Simulation summary

[DFT-r2SCAN] Sc3PdAu2In3 [P-62m]: absorption cross section per unit volume of a small sphere in water from 400 to 700 nm = 14 μm²/μm³, absorption cross section per unit volume of a small sphere in water from 700 to 1350 nm = 4.3 μm²/μm³
[DFT-r2SCAN] Nb14RhPt [Cmmm]: absorption cross section per unit volume of a small sphere in water from 400 to 700 nm = 13 μm²/μm³, absorption cross section per unit volume of a small sphere in water from 700 to 1350 nm = 2.9 μm²/μm³
[DFT-r2SCAN] Sc3Rh3Ge2As [P-62m]: absorption cross section per unit volume of a small sphere in water from 400 to 700 nm = 13 μm²/μm³, absorption cross section per unit volume of a small sphere in water from 700 to 1350 nm = 5.7 μm²/μm³
[DFT-r2SCAN] Sc₄Ge₂C [I4/mmm]: absorption cross section per unit volume of a small sphere in water from 400 to 700 nm = 14 μm²/μm³, absorption cross section per unit volume of a small sphere in water from 700 to 1350 nm = 4.2 μm²/μm³